- lithium molybdenum chloride Li3MoCl6 (space group P-31c): r²SCAN+U electron mass (in the ab plane) 9.4 m_e, electron mass (along c) 3.2 m_e
- lanthanum bismuth oxide LaBiO4 (space group C2/c): HSE06 computed band gap 2.45 eV
- Sr2EuP2O8 (space group R-3m): r²SCAN with spin–orbit coupling spin magnetisation 0.49 T
- Gd3BS6 (space group Cmc21): r²SCAN computed least direct gap 2.17 eV